the gas-phase dissociative electron attachment e⁻ + SnH3Et → SnH3⁻ + C2H5 was studied in PBE0-D3(BJ)//ωB97X-D3(BJ) (remark: not checked against measurements), where its thermochemical threshold at 0 K equals 0.80 eV.

An O atom (bonded to 1 In, 1 Ga and 2 Zn; 3.36 Å from the defect) at an O vacancy (charge 0; the missing O was bonded to 2 Ga and 1 Zn; nearest metals Ga at 2.3 Å, Zn at 2.7 Å, Ga at 3.1 Å, Ga at 3.2 Å and Zn at 3.5 Å) in amorphous InGaZnO₄ (a-InGaZnO₄) was studied in DFT (r2SCAN) (remark: such values missed their lab check; a learned potential made the glass; includes a lasting rearrangement of the glass), where its ¹⁷O quadrupole coupling constant (C_Q) equals -1.95 MHz and its asymmetry ηQ of the quadrupole coupling tensor equals 0.65.

Within RPBE//r2SCAN+rVV10, the etch step *AlF3 + HF(g) → *AlF3-F + H (on 1 O) (HF splitting its H-F bond) on fluorinated α-Al2O3(1-102), with 8.2 terminal F and 8.2 bridging F per nm² (1.22 nm² cell) (remark: not checked against measurements; a higher saddle may lie on the way; a lower path may exist; a surface atom is also pulled from its site; the saddle covers only a later part of the step; the surface is metastable, as it has a lower form) is found to have an activation energy from the adsorbed state of 2.63 eV and an ETS (relative to separated reactants) of 1.72 eV.

Within DFT (r2SCAN), the (10-10)-oriented 180° domain wall in AlP with the wurtzite structure (the zigzag inversion boundary IDB*) (remark: not checked against measurements) is found to have a domain-wall energy of 201.2 mJ/m², a Peierls barrier of the domain wall per unit area of 453.9 mJ/m² and a change in polarization across the domain wall of 183.9 μC cm⁻².

An O atom (neighbours Ga at 1.86 Å (which has 3 O), Zn at 2.08 Å (4 O), In at 2.20 Å (5 O), In at 2.39 Å (6 O); 2.21 Å from the defect) at an O vacancy (charge +1; the missing O was bonded to 2 Ga and 1 Zn; nearest metals Ga at 1.8 Å, Ga at 1.9 Å, Zn at 2.1 Å, Ga at 3.2 Å and In at 3.5 Å) in non-crystalline In–Ga–Zn oxide with [In]:[Ga]:[Zn] = 10:1:1 was studied in LAK on r2SCAN geometries (remark: not checked against measurements; a learned potential made the glass; it may ionize in a larger cell; this form is never the stable one in HSE06), where its ¹⁷O isotropic hfcc equals -65.9 MHz, its smallest-magnitude ¹⁷O A-tensor principal component equals -57.4 MHz, its intermediate-magnitude principal value of the ¹⁷O hyperfine tensor equals -57.7 MHz and its principal ¹⁷O hyperfine coupling constant of largest magnitude equals -82.4 MHz.

A neutral Ga atom on Si's site in clean Si(001)-(2×1) capped with a single atomic layer of Sb (2.36 nm² cell) was studied in r2SCAN+rVV10, where its mean distance from Ga in the second atomic layer to its bonded host neighbours equals 2.54 Å, its mean length of the Ga atom's bonds to the host (in the third atomic layer (between the dimer rows)) equals 2.42 Å, its mean length of the Ga atom's bonds to the host (in the fourth atomic layer (between the dimer rows)) equals 2.41 Å, its mean length of the Ga atom's bonds to the host (in the fourth atomic layer (under a dimer row)) equals 2.37 Å, its average Ga–host bond length for Ga in the sixth atomic layer equals 2.38 Å and its mean length of the Ga atom's bonds to the host (in the ninth atomic layer) equals 2.38 Å.

Within rev-vdW-DF2, the transition state for P diffusion into Si-terminated CoSi₂(111) (2.0 P atoms/nm², between its most stable site up to 2.58 Å deep and that 2.58 to 5.16 Å deep) (remark: a whole plane shifted sideways, so it may depend on the slab's size; the saddle leads to a state with a displaced host atom) is found to have a higher of the two P vibrational frequencies perpendicular to the path (host atoms fixed) of 375 cm⁻¹.

Within hybrid DFT (HSE06), an oxygen–beryllium divacancy (V_O–V_Be) in wurtzite BeO (in its lowest form at each charge) (remark: not checked against measurements) is found to have a shift of the defect formation energy on -1.5% hydrostatic volume change, q = -1, Fermi level pinned at the valence band maximum of 54 meV, a shift of the defect formation energy on +1.5% hydrostatic volume change, q = -1, Fermi level pinned at the valence band maximum of -67 meV, a change in defect formation energy at -2% biaxial strain in the (001) plane for charge state -1, with the Fermi level at the VBM of 65 meV, a change in defect formation energy at +2% biaxial strain in the (001) plane for charge state -1, with the Fermi level at the VBM of -288 meV, a change in defect formation energy at -1% strain under uniaxial stress along [100] for charge state -1, most favorable orientation, Fermi level at the VBM of 23 meV and a change in defect formation energy at +1% strain under uniaxial stress along [100] for charge state -1, most favorable orientation, Fermi level at the VBM of -55 meV.

an isolated S⁰–Te⁰ atom pair (lowest electronic state found, spin-unrestricted) was studied in scalar-relativistic r2SCAN, where its ⟨S²⟩(R = 1.3 Å) equals 2.01, its ⟨S²⟩(R = 1.4 Å) equals 2.01, its ⟨S²⟩(R = 1.5 Å) equals 2.01, its ⟨S²⟩(R = 1.6 Å) equals 2.01, its ⟨S²⟩(R = 1.8 Å) equals 2.01 and its ⟨S²⟩(R = 2 Å) equals 2.01.

Within harmonic transition-state theory on rev-vdW-DF2, CH₂CCH* → CHCCH* + H* on Mo(110) (remark: this method missed its lab check on barriers) is found to have a log10 of the forward rate constant in s⁻¹ at 200 °C of 7.1, a log10 of the forward rate constant in s⁻¹ at 300 °C of 8.1, a log10 of the forward rate constant in s⁻¹ at 400 °C of 8.8 and a log10 of the backward rate constant in site⁻¹ s⁻¹ at 300 °C and unit coverages of 4.3.

A C atom (in C5CrO5; bonded to O and Cr, and to Ni of the surface) of reacted Cr(CO)6 (split into C5CrO5 (on Ni and Si) and CO (on Ni)) on bare NiSi(010), in the setting Pnma, whose b is the shortest axis (coverage 0.89 per nm²) was studied in r2SCAN+rVV10 (remark: the thin slab distorts; the surface is metastable, as it has a lower form; other products may be lower), where its bond length d(C-O) equals 1.16 Å, its bond length d(C-Cr) equals 2.04 Å, its adsorbate–substrate bond distance d(C–Ni) equals 1.98 Å and its vertical position with respect to the top non-H surface atom prior to adsorption equals 2.2 Å.

A Ga atom (bonded to 4 O; 4.00 Å from the defect) at an O vacancy holding one H (charge -1; as H on metal; the missing O was bonded to 2 In and 1 Ga; nearest metals In at 1.4 Å, In at 1.8 Å, Ga at 2.3 Å, Zn at 3.4 Å and Zn at 3.4 Å) in non-crystalline In–Ga–Zn oxide with [In]:[Ga]:[Zn] = 1:3:2 was studied in DFT (r2SCAN) (remark: such values missed their lab check; a learned potential made the glass; metals trap two of the electrons, and in HSE06 such forms are almost never as stable as charge +1), where its ⁷¹Ga C_Q equals 15.5 MHz and its asymmetry ηQ of the quadrupole coupling tensor equals 0.81.

the aqueous SiH₂F-GeH₃ + F⁻ reaction (Si–Ge cleavage, SiGe cluster model) (3 further explicit waters, etchant at 1 mol/L, associative path) was studied in ωB97M-V/SMD//B3LYP-D4 (remark: this method missed its lab check; no saddle was found, so a constrained structure stands in for it), where its relative electronic energy of TS1 (Si–F bond forming, separated reactants = 0) equals -24.5 kJ mol⁻¹.

Within DFT (PBEsol), TiRe (space group Pm-3m, No. 221) (r2SCAN structure) is found to have a G/A (ballistic) across (001) of 1.22 ×10¹⁵ S/m², a G/A (ballistic) across (110) of 1.18 ×10¹⁵ S/m² and a G/A (ballistic) across (111) of 1.19 ×10¹⁵ S/m².

Within spin-polarized r2SCAN+rVV10 on geometries relaxed without spin, a shorted MIM capacitor with a wurtzite Al₀.₆₇Sc₀.₃₃N(0001) layer and SrNbO₃(001) electrodes (SrO termination) (8 cation planes thick, ordered alloy with zigzag chains of the rarer cation, cubic perovskite SrNbO3 strained to fit the film, abrupt single-domain model) (remark: the same calculation in r2SCAN+rVV10 missed its lab check; an electrode reconstructed; carriers spilled into the film in r2SCAN+rVV10, so barriers and fields reflect a pinned band edge, not the interface; includes any change in the interface's bonding) is found to have a change in the interfacial barrier EC − EF on ferroelectric switching (P away from minus toward the electrode) of 2.38 eV.

the gas-phase reaction e + GeH₂(PH₃) → PH₃⁺ + GeH₂ + 2e was studied in PBE0-D3(BJ)//ωB97X-D3(BJ) (remark: not checked against measurements), where its thermochemical threshold at 0 K equals 10.71 eV.

Within transition-state theory on RPBE//r2SCAN+rVV10, the reaction SiH2CH3* → SiH(CH3)* + H* (decomposition of an adsorbed fragment; the group's H moves to a surface Si atom that is bonded to its site, and its Si atom bonds to a surface Si atom that is bonded to its site) at neighbouring atoms of two dimers in one row (Si-SiH2CH3 and Si-H) on otherwise clean Si(001)-(2×1) surface (2.36 nm² cell) (remark: r2SCAN+rVV10 missed its lab check on barriers; a bare dimer is flat rather than buckled in some state) is found to have a log10(k/s⁻¹) at 400 °C of 8.4, a log10(k/s⁻¹) at 600 °C of 9.3, a log10(k/s⁻¹) at 800 °C of 9.8 and a log10(k/s⁻¹) at 1000 °C of 10.1.

A Hg substitutional in C (space group Fd-3m, No. 227) (net spin 2 μB at charge 0 and 1 μB at charge -1) was studied in DFT (r2SCAN) (remark: the spin is unsure), where its offset ΔQ of the potential energy curve minima for charge states 0 and -1 equals 0.88 amu^½ Å and its maximum displacement of any atom between the q = 0 and q = -1 geometries equals 0.05 Å.

the gas-phase reaction Ru(C2H5)Cp(CO)2 → RuHCp(CO)2 + C2H4 was studied in rev-vdW-DF2//PBE0-D3(BJ) (remark: the same calculation in ωB97M-V missed its lab check on main-group barriers; a bond opens before this saddle, over an unknown barrier), where its transition-state enthalpy relative to reactants at 298 K, one step equals 184.0 kJ mol⁻¹.

Within r2SCAN+rVV10, the band of the C-H stretch of CH2 bonded to C and N (mixed with the symmetric C-H stretch of CH3 bonded to N; antisymmetric C-H stretch of CH2 bonded to C and N; the lower in wavenumber of 2 such; one mode per cell) at the reacting site after the step Ge-H* + Hf(NEtMe)4 → Ge-Hf(NEtMe)3* + HNEtMe on Ge(100)-(2×1), with one H on each dimer atom (1.3 nm² cell) (remark: the product may have lower forms) is found to have a vibrational frequency in the harmonic approximation of 2949 cm⁻¹, a 0→1 transition wavenumber (Morse oscillator estimate) of 2816 cm⁻¹ and a harmonic vibrational frequency upon H-to-D isotopic substitution of 2150 cm⁻¹.

Substitutional W on the Ga site in zinc-blende GaAs (charge +1, 2 unpaired electrons, no free-carrier scattering, 1e20 defects/cm³) was studied in HSE06 (partly with r2SCAN force constants) + T-matrix and Boltzmann transport (remark: the same calculation in r2SCAN missed its lab check on dopants that give free carriers; the defect's scattering is probably a little low; leaves out scattering by the defect's spin or reorientation), where its mode-averaged phonon-defect scattering rate at 0.5 THz with only the interatomic force constants (IFCs) perturbed equals 0.015 ns⁻¹, its mode-averaged phonon-defect scattering rate at 1 THz with only the interatomic force constants (IFCs) perturbed equals 0.32 ns⁻¹, its mode-averaged phonon-defect scattering rate at 1.5 THz with only the interatomic force constants (IFCs) perturbed equals 2.4 ns⁻¹, its mode-averaged phonon-defect scattering rate at 2 THz with only the interatomic force constants (IFCs) perturbed equals 15 ns⁻¹, its mode-averaged phonon-defect scattering rate at 3 THz with only the interatomic force constants (IFCs) perturbed equals 22 ns⁻¹ and its mode-averaged phonon-defect scattering rate at 4 THz with only the interatomic force constants (IFCs) perturbed equals 4.2 ns⁻¹.

One Xe atom in densified amorphous SiO2 (at one cell's bottleneck, in a ring of 7 Si and 7 O atoms, centred 1.89 Å from the nearest atom of the undisturbed glass, closest contact Xe to O 2.73 Å, at the transition state) was studied in r2SCAN+rVV10 (remark: the glass is a bond-switching model), where its Bader charge on Xe equals 0.06 e, its max. atomic displ. (host atoms) equals 0.88 Å and its strain energy E_strain of the host glass equals 2.17 eV.

the dissociation of Ir(cyclo[CCHCHCHCH])(COD)* into Ir(COD)* and cyclo[CCHCHCHCH]* on the Ir(211) surface (cod: 1,5-cyclooctadiene) was studied in optB88-vdW//rev-vdW-DF2 (remark: this method puts whole depositions too far uphill), where its reaction energy E_rxn, non-interacting separate adsorbates equals -0.25 eV.

An ordered monolayer of the carboxylic acid C9H18O2 (R-COOH → RCOO* + ½ H2, R = octyl) on bare Ru(0001) (3.97 molecules per nm², 1 per cell) was studied in rev-vdW-DF2 (remark: this kind of calculation missed its lab check; such changes were mostly too negative), where its ΔWF upon coating equals -1.60 eV.